## BiCl2F2Na (No. 99)
HSE06@PBE results
theoretical largest spacing between adjacent energy levels near the Fermi level: 3.965 eV
theoretical electronic gap between occupied and empty levels: 3.965 eV

## PtPdSi2 (Pmc21), (010) surface, 6.1 Å film
rev-vdW-DF2 results
remark: doubtful: it includes the strain energy of another functional's geometry
surface energy σ: 2.17 J/m2

## brucite-type CoH2O2
rev-vdW-DF2 results
remark: doubtful: the average over energy may be far from the value at the Fermi level itself, and can even change the other way
DOS within ~0.2 eV of EF: 0.918 states/eV per atom

## GaInS2 (No. 156)
r²SCAN results
theoretical electronic band gap: 1.37 eV

## O4SiSn (No. 65), O-site N (N(O)) (3-fold site), sublattice concentration 1/16
GGA-PBE results
net spin magnetic moment per cell: 1 Bohr magnetons

## (001)-oriented NbPS surface (No. 71), 12.0-Å-thick slab
GGA-PBE results
vacuum work function: 5.11 eV

## (001)-oriented rocksalt titanium carbide surface, 8.6-Å-thick slab
r²SCAN results
surface energy σ: 1.82 J/m2
expt.: TiC (Fm-3m): mean surface energy = 1.19 J/m² (polycrystal)

## Sc3InAl2N6 (P3m1), neutral Al vacancy (site 2 of 2), 48-atom cell
r²SCAN results
remark: doubtful: the moment doesn't fit the electron count, so bands are partly filled on this k-mesh
net spin magnetic moment per cell: 2.692 Bohr magnetons
largest local spin magnetic moment μ_spin: 0.469 Bohr magnetons

## CdMg3S3Se (No. 160)
PET-OMAD-S (machine-learned potential) results
second-order elastic constant C44: 13.29 GPa
frequency of the highest optical mode at Γ in the computed cell: 330.8 cm⁻¹
ν_VRH: 0.370
polycrystalline longitudinal elastic wave velocity vl: 4.876 km s⁻¹
polycrystalline shear wave velocity: 2.217 km s⁻¹
Debye temperature from elastic constants: 258.3 K

## (0001)-oriented iron(III) sulfide surface (No. 167), 9.3-Å-thick slab
GGA-PBE results
remark: doubtful
DOS within ~0.4 eV of EF: 0.973 states/eV per atom

## Al4As2InP3 (No. 160), neutral Al monovacancy (V(Al)) (site 1 of 4), 40-atom supercell
GGA-PBEsol results
remark: doubtful: the moment doesn't fit the electron count, so bands are partly filled on this k-mesh
net spin magnetic moment per cell: 1.221 Bohr magnetons
largest local spin magnetic moment μ_spin: 0.103 Bohr magnetons

## Ge4HfO16Si2Sn (No. 8)
r²SCAN results
conduction-band effective mass: 0.33 mₑ

## Nb2S2SeTe, sheet
HSEsol results
remark: doubtful: this k-mesh is coarse for a metal
vacuum work function: 5.82 eV

## GeSi4Sn (No. 2)
PET-OMat-S (machine-learned potential) results
bulk modulus B0: 71 GPa

## Na5ClBr4 (I4/mmm), (100) surface, 4.2 Å film
SevenNet-0 (machine-learned potential) results
surface energy σ: 0.24 J/m2

## CGeSi2 (No. 115)
GGA-PBEsol results
DOS within ~0.4 eV of EF: 0.202 states/eV per atom